We ran vdW-DF-cx on LuZrZnCd in I4/mmm and found that its density of states within about 0.2 eV of the Fermi level is 0.943 states/eV per atom.